DFT results

Q: What does r2SCAN+U give for Mn2Pb2O5 (Pnma)?
A: The E_f is -1.66 eV/atom.

Task: estimate the r2SCAN+rVV10 result for V2ClF5 (C2/m).
Answer: E_f -2.98 eV/atom

Task: estimate the PBE result for GaRhV3Nb3 (R3).
Answer: E_f -0.23 eV/atom

Q: What does r2SCAN give for EuRe4B4 (P42212)?
A: The E_f is -0.34 eV/atom.

Q: What does r2SCAN give for CsNaF2 (Cmcm)?
A: The E_f is -2.84 eV/atom.

Task: estimate the r2SCAN result for filled skutterudite Os4BaAs12.
Answer: E_f -0.37 eV/atom

Task: estimate the r2SCAN result for Co2AsO4Cl (P2_1/m).
Answer: E_f -1.25 eV/atom

Q: What does HSE06 give for RaLu2O4 (Fd-3m)?
A: The E_f is -3.26 eV/atom.

Q: What does r2SCAN give for GaFe3Te2 (P6_3/mmc)?
A: The E_f is -0.10 eV/atom.

Q: What does r2SCAN+D4 give for ordered Hf0.75Zr0.25Cl (Pm)?
A: The E_f is -1.53 eV/atom.

Task: estimate the r2SCAN result for Li4MgCrN4 (I-42m) (no spin).
Answer: E_f -0.63 eV/atom

Q: What does r2SCAN+rVV10 give for Rb2MnF4 (I4/mmm)?
A: The E_f is -3.01 eV/atom.

Task: estimate the r2SCAN+rVV10 result for Sr3I2Cl4 (P-3m1).
Answer: E_f -2.59 eV/atom

Task: estimate the PBE result for CuNa3Ge4 (Pmmn).
Answer: E_f -0.13 eV/atom

Task: estimate the PBE result for PtGdSb (P-62m).
Answer: E_f -1.03 eV/atom

Q: What does r2SCAN give for Lu6Ni9Zn14 (Fm-3m)?
A: The E_f is -0.39 eV/atom.

Q: What does r2SCAN+U give for NiZnO2 (R-3m)?
A: The E_f is -1.41 eV/atom.

Task: estimate the r2SCAN result for GdY2As2 (Immm).
Answer: E_f -1.34 eV/atom

Task: estimate the HSE06 result for Cu3CsS2 (P-3m1).
Answer: E_f -0.69 eV/atom

Q: What does HSE06 give for ramsdellite TiO2 (Pnma)?
A: The E_f is -3.15 eV/atom.
When TiO2 (rutile, P42/mnm) is measured, the formation enthalpy is -944 kJ/mol (298 K).

Task: estimate the PBE result for ScH2(BH4) (Pban).
Answer: E_f -0.28 eV/atom

Task: estimate the r2SCAN result for RuNi2Se6 (Pca2_1).
Answer: E_f -0.39 eV/atom

Task: estimate the PBE+U result for NiSeO4 (Cmcm).
Answer: E_f -1.09 eV/atom

Q: What does vdW-DF-cx give for vacancy-ordered double perovskite HfCs2I6?
A: The E_f is -1.29 eV/atom.